Computed values

amorphous In-Ga-O with In:Ga = 1:1, O atom (bonded to 2 In and 1 Ga; 3.15 Å from the defect) at an O vacancy holding two H (charge 0; as two H on metals; the missing O was bonded to 2 In and 1 Ga; nearest metals Ga at 1.9 Å, In at 2.1 Å, In at 2.2 Å, Ga at 3.6 Å and In at 3.7 Å)
functional: r2SCAN meta-GGA
remark: not checked against measurements; a learned potential made the glass; with the core hole its sign may differ
initial-state O 1s binding-energy shift (relative to its element's mean in the defect-free film): 0.28 eV
initial-state O 1s binding-energy shift (relative to the same atom without the defect): -0.10 eV

amorphous InGaZnO_x (In/Ga/Zn molar ratio 1/1/4), O atom (bonded to 1 Ga and 2 Zn; 3.23 Å from the defect) at an O vacancy (charge 0; the missing O was bonded to 4 Zn; nearest metals Zn at 1.7 Å, Zn at 1.8 Å, Zn at 2.0 Å, Zn at 2.1 Å and Zn at 2.8 Å)
functional: r2SCAN meta-GGA
remark: not checked against measurements; a learned potential made the glass; with the core hole its sign may differ
initial-state O 1s binding-energy shift (relative to its element's mean in the defect-free film): -0.28 eV
initial-state O 1s binding-energy shift (relative to the same atom without the defect): -0.08 eV

amorphous Ga<sub>2</sub>O<sub>3</sub> (a-Ga<sub>2</sub>O<sub>3</sub>), O atom (bonded to 3 Ga; 3.21 Å from the defect) at an O vacancy (charge 0; the missing O was bonded to 3 Ga; nearest metals Ga at 1.5 Å, Ga at 1.6 Å, Ga at 2.5 Å, Ga at 3.3 Å and Ga at 3.3 Å)
functional: r2SCAN meta-GGA
remark: not checked against measurements; a learned potential made the glass; with the core hole its sign may differ
initial-state O 1s binding-energy shift (relative to its element's mean in the defect-free film): 0.14 eV
initial-state O 1s binding-energy shift (relative to the same atom without the defect): 0.43 eV

amorphous In-Zn-O with In:Zn = 1:1, O atom (bonded to 2 In and 2 Zn; 3.35 Å from the defect) at interstitial H (charge -1; as a hydroxyl; nearest metals Zn at 2.7 Å, In at 2.7 Å, In at 2.8 Å, Zn at 2.8 Å and In at 3.0 Å)
functional: r2SCAN meta-GGA
remark: not checked against measurements; a learned potential made the glass; it may ionize in a larger cell; metals trap two of the electrons, and in HSE06 such forms are almost never as stable as charge +1; includes a lasting rearrangement of the glass; without the cell's charged background, about 0.2 eV higher per unit of positive charge; with the core hole its sign may differ
initial-state O 1s binding-energy shift (relative to its element's mean in the defect-free film): 0.40 eV
initial-state O 1s binding-energy shift (relative to the same atom without the defect): 0.47 eV

amorphous In-Ga-O with In:Ga = 2:1, O atom (neighbours Ga at 1.87 Å (which has 4 O), Ga at 1.88 Å (4 O), In at 2.15 Å (5 O); 1.97 Å from the defect) at an O vacancy (charge 0; the missing O was bonded to 3 In and 1 Ga; nearest metals In at 1.7 Å, In at 2.0 Å, Ga at 2.2 Å, In at 2.7 Å and Ga at 3.3 Å)
functional: r2SCAN meta-GGA
remark: not checked against measurements; a learned potential made the glass; includes a lasting rearrangement of the glass; with the core hole its sign may differ
initial-state O 1s binding-energy shift (relative to its element's mean in the defect-free film): 0.85 eV
initial-state O 1s binding-energy shift (relative to the same atom without the defect): 1.06 eV

GaN(0001)–HfO<sub>2</sub> interface structure, model's only O atom bonded to two Hf in the amorphous HfO2 in a stack
functional: PBEsol on HSE06 geometries
remark: atoms' shifts narrowly missed their lab check; one small model of the interface
initial-state O 1s binding-energy shift (relative to the mean line inside the amorphous HfO2): -0.46 eV

amorphous In-Ga-O with In:Ga = 1:2, O atom (bonded to 1 In and 2 Ga; 3.08 Å from the defect) at an O vacancy holding one H (charge -1; as H on metal; the missing O was bonded to 2 In and 2 Ga; nearest metals Ga at 1.9 Å, Ga at 2.4 Å, In at 2.5 Å, In at 2.6 Å and In at 2.7 Å)
functional: r2SCAN meta-GGA
remark: not checked against measurements; a learned potential made the glass; metals trap two of the electrons, and in HSE06 such forms are almost never as stable as charge +1; without the cell's charged background, about 0.2 eV higher per unit of positive charge; with the core hole its sign may differ
initial-state O 1s binding-energy shift (relative to its element's mean in the defect-free film): 0.02 eV
initial-state O 1s binding-energy shift (relative to the same atom without the defect): 0.05 eV

amorphous Ga-Zn-O with Ga:Zn = 1:1, O atom (bonded to 2 Ga and 1 Zn; 3.41 Å from the defect) at interstitial H (charge -1; as H on metal; nearest metals Zn at 1.6 Å, Ga at 2.6 Å, Zn at 2.6 Å, Zn at 3.0 Å and Ga at 3.1 Å)
functional: r2SCAN meta-GGA
remark: not checked against measurements; a learned potential made the glass; usually not the lowest form at this charge; without the cell's charged background, about 0.2 eV higher per unit of positive charge; with the core hole its sign may differ
initial-state O 1s binding-energy shift (relative to its element's mean in the defect-free film): 0.07 eV
initial-state O 1s binding-energy shift (relative to the same atom without the defect): -0.01 eV